First-principles data

crystal, symmetry, functional, remark, electronic thermal conductivity at room temperature from the Wiedemann–Franz law (r2SCAN) [W/(m·K)], Debye average elastic wave velocity (vm) [km/s], maximum speed of sound in any direction [km/s], lowest elastic wave velocity along any direction [km/s], polycrystalline specific acoustic impedance ρv_L [MRayl], amorphous limit of the lattice thermal conductivity at room temperature from the Cahill model [W/(m·K)]
SrPtIn6, P4/mmm, r²SCAN+rVV10, "metallic, and in good metals electrons carry most of the heat", 42.00, 1.91, 3.46, 1.57, 27.1, 0.42